First-principles data

We ran r²SCAN+D3(BJ)-ATM+SOC on V_Se^{0} in CaYSeS [R3m] (periodic cell with 28 atoms) and found that its density of states within about 0.4 eV of the Fermi level is 0.372 states/eV per atom.
We ran WC on Zr2TiN2(010) surface [C2/m] (4.6 Å thick layer) (remark: doubtful: it includes the strain energy of another functional's geometry) and found that its surface energy is 1.86 J/m².
We ran r²SCAN on V_Ag^{0} (site 1 of 2) in Ag2In2GeSe6 [Cc] (44-atom supercell, elemental reference states) and found that its formation energy is 1.06 eV.
We ran r²SCAN on an atomically thin sheet of ordered PdSe0.5S1.5 [Pc] (3-layer slab) and found that its ionization potential is 5.05 eV.
We ran r²SCAN on Co2IrNi3GeSi5 [Pmm2] and found that its reflectance at 589 nm is 48.95 %, its refractive index at 589 nm is 3.515, its extinction coefficient at 589 nm is 2.676, its refractive index at 193 nm is 2.075 and its extinction coefficient at 193 nm is 2.596.
When In_Pt in Sr3CuPtO6 [C2/c] (substituted fraction x = 1/4) is calculated with HISS (remark: not the ground state), the theoretical gap between filled and empty levels is 1.483 eV, the net spin moment of the cell is 3 μB and the largest spin moment on one atom is 0.744 μB.
We ran PBEsol on V_Ga^{0} (next to 2 As and 2 Sb) in ordered Ga0.25Al0.75As0.625Sb0.375 [Cm] (periodic cell with 32 atoms) and found that its theoretical gap between filled and empty levels is 0.000 eV.
In experiments on NpSb2 (Cmce), the ordered moment is 1.9 μB (LaSb2 type, for Np). We ran r²SCAN on neptunium diantimonide [Cmce] and found that its density of states within about 0.4 eV of the Fermi level is 0.613 states/eV per atom, its spin polarisation near the Fermi level is 60.18 % and its largest spin moment on one atom is 3.732 μB.
We ran PBEsol on N_O (site 4 of 5) in sodium triniobate [Pmmn] (substituted fraction x = 1/32) and found that its net spin moment of the cell is 1 μB and its largest spin moment on one atom is 0.613 μB.
We ran HSE06+D3(BJ) on Pt5S3Se5Te2 [P3m1] (remark: doubtful: it relaxed to a cell whose proportions differ from the given one's by over 8%) and found that its density of states within about 0.4 eV of the Fermi level is 0.187 states/eV per atom.
When Mg2AgAlS4(100) surface [I-42m] (8.5 Å thick layer) is calculated with HSE06, the ionization potential is 6.91 eV.
When W_Re in LiBa2ReN4 [P21/m] (W doping level: 25%) is calculated with HSE06, the lattice constant a is 6.532 Å, the lattice constant b is 6.005 Å, the lattice constant c is 7.537 Å, the mean distance from the doped site to its 4 nearest neighbours is 1.863 Å and the change in volume per atom is 0.828 %.
When Hf_Zr (14-fold site) in Zr6TiBi2 [P-62m] (Hf doping level: 5.56%) is calculated with TM, the density of states within about 0.4 eV of the Fermi level is 0.803 states/eV per atom.
We ran rev-vdW-DF2 on InGa5As3Sb3 [Pm] and found that its theoretical gap between filled and empty levels is 0.000 eV.
We ran BLYP on La substituting for Ca in CaGa4 [I4/mmm] (1 in 9) and found that its density of states within about 0.4 eV of the Fermi level is 0.246 states/eV per atom.
We ran PBEsol on the (110) surface of Nb5Cu [P4/mmm] (9.3 Å film) and found that its work function is 4.53 eV.